Calculated properties

With r²SCAN with HSE06's shift, we obtain for amorphous In66Zn28Hf6 oxide (remark: a learned potential made the glass) a refractive index at a wavelength of 633 nm of 2.132.
With r²SCAN with HSE06's shift, we obtain for Zr0.69Hf0.24Al0.07OxNy glass (N/(N+O) = 0.5) (remark: a learned potential made the glass) a calculated band gap energy by the Tauc method of 3.21 eV and a refractive index at a wavelength of 633 nm of 2.549.
With r²SCAN+rVV10, we obtain for Si0.75Y0.17Ca0.08OxNy glass (N/(N+O) = 0.75) (remark: a learned potential made the glass) a gravimetric density of 3.346 g/cm³, an E of 160 GPa, an average cation CN of 4.52, an average bond distance of 1.960 angstrom and a formation energy per atom of -1.72 eV/atom.
With r²SCAN+rVV10, we obtain for amorphous Hf58Zr42 oxynitride with 24% N (remark: a learned potential made the glass) a gravimetric density of 8.062 g/cm³, an E of 156 GPa, an average cation CN of 6.19, an average bond distance of 2.134 angstrom and a formation energy per atom of -3.19 eV/atom.
With r2SCAN, we obtain for In2O3-SiO2-Ga2O3 glass (30.5 mol% SiO2 and 8.5 mol% Ga2O3, balance In2O3) (remark: a learned potential made the glass) an ε(0) of 12.8.
With r²SCAN with HSE06's shift, we obtain for Ge34Se30Te36 glass (remark: a learned potential made the glass) a refractive index at a wavelength of 1550 nm of 3.703.
With r²SCAN with HSE06's shift, we obtain for Zn0.43In0.3Ga0.27O1.285 glass (remark: a learned potential made the glass) a refractive index at a wavelength of 633 nm of 2.051.
With r2SCAN, we obtain for amorphous Sb20Ge17Se57Te6 (remark: a learned potential made the glass) an ε(0) of 15.2.
Calculations on amorphous Al50Nb50 oxide with r²SCAN+rVV10 (remark: a learned potential made the glass) yield a gravimetric density of 3.969 g/cm³, an E of 99.6 GPa, an average cation CN of 5.04, an average bond distance of 1.893 angstrom and a formation energy per atom of -3.00 eV/atom.
With r2SCAN, we obtain for Ge39P12S22Se27 glass (remark: a learned potential made the glass) an ε(0) of 15.5.
Calculations on Si0.8Al0.2OxNy glass (N/(N+O) = 0.48) with r²SCAN+rVV10 (remark: a learned potential made the glass) yield a gravimetric density of 2.850 g/cm³, an E of 162 GPa, an average cation CN of 4.03, an average bond distance of 1.721 angstrom and a formation energy per atom of -1.99 eV/atom.
With r2SCAN, we obtain for amorphous Ge45Sb8Se28Te19 (remark: a learned potential made the glass) an ε(0) of 27.0.